Computed values

the reaction CH3C(C)C* → CH2C(C)C* + H* on Ru(10-15) by rev-vdW-DF2 → carbon-hydrogen distance in the activated complex (bond being broken) 1.48 Å, ν_imag of the transition state (magnitude, slab frozen) 771 cm^-1, net Bader charge of the adsorbate at the transition state -1.10 e, ZPE correction to Ea,fwd -0.16 eV